First-principles data

* Al(111) (clean), band of the antisymmetric C-H stretch of CH3 bonded to Al (2 modes per cell) at the reacting site after the step SiMe3* → SiMe2* + Me* (earlier: SiMe3(NMe2) dissociates at its bond to NMe2), simulation cell of 1.1 nm²: rev-vdW-DF2 (remark: not checked against measurements; the product may have lower forms) infrared band strength per cell for out-of-plane polarisation 0.0 km/mol
* amorphous InGaZn₄O₇ capped with amorphous HfO₂, Zn atom (bonded to 4 O at 1.94 to 2.19 Å; 2.5 Å from the defect's centre; 1.1 Å into the amorphous InGaZn4O7 from the interface) at an O vacancy with added H (charge +3; 1.0 Å into the amorphous HfO2 from the interface) in a stack: HSE06 ΔSCF (remark: atoms' shifts narrowly missed their lab check; one small model of the interface; includes a wider rearrangement of the stack; atoms move off their sites; the passivant doesn't stay bonded at the defect) EB(Zn 2p, with defect) − EB(Zn 2p, same atom without defect) 0.72 eV
* Ru in P63/mmc, adsorbed atomic Br on the (0001) surface, unreconstructed, with the A step (close-packed, with a square microfacet), on the vicinal (01-19) surface with terraces 10.5 Å wide on average, between A and B steps in turn, one Br per 8.1 Å of step, with Br in the terrace's middle, in an hcp hollow, bonded to 3 Ru of the terrace: r²SCAN+rVV10 on rescaled PBEsol geometries (remark: not checked against measurements) relative energy ΔE with respect to the most favorable terrace site 0.07 eV
* bare monoclinic HfO2(001), C atom (in C3H9Si; bonded to 3 H and Si; C-Si 1.88 Å) of reacted SiHMe3 (split into C3H9Si (on Hf and O) and H (on Hf)), coverage 0.95 per nm²: PBEsol ΔSCF on r²SCAN+rVV10 geometries (remark: not checked against measurements; the surface is metastable, as it has a lower form; other products may be lower) core-level C 1s binding-energy shift (relative to C bonded to 3 H and Si in gaseous SiHMe3) -0.05 eV
* Mo in Im3̄m, No. 229, Nb substituting for Mo at a ⟨100⟩ edge dislocation, b = ⟨100⟩, line direction ⟨011⟩, slip plane (011), defect spacing of 8.9 Å along the line: PBEsol distance between Nb and its closest neighboring atom in the bulk 2.73 Å, q_Löwdin(Nb), bulk 0.05 e
* reaction HCOOH* → HCO* + OH* on Ir(211) precovered with 1.6 hfac per nm², 1.82 nm² cell, hfac: hexafluoroacetylacetonate: r²SCAN+rVV10//rev-vdW-DF2 (remark: the same calculation in rev-vdW-DF2 missed its lab check on clean surfaces' barriers; the barrier may be too high, as the path starts above the reactants' lowest state) activation energy (Ea) relative to the adsorbed reactant state 0.95 eV, activation energy of the reverse reaction from the separately adsorbed products 1.57 eV
* one additional C atom incorporated in an amorphous W₂N matrix, no ZPVE, mean of per-cell values: r2SCAN (remark: not checked against measurements; the glass itself settled at a site, which makes this unsure; a most stable site has a host atom moved to another place, and a lower one may have been missed; a learned potential made the glass) per-atom solution energy at the ground-state site, relative to diamond -0.96 eV
* trivalent silicon defect bonded to three oxygen atoms near the SiO₂/Si(001) interface in model 3, 3.6 Å into the amorphous SiO2 from interface 2, total charge 0, reaction: Si• + HF → Si-F + H: HSE06 (remark: one path at one site in one model; not checked against measurements) energy of the separated products relative to the separated reactants -0.99 eV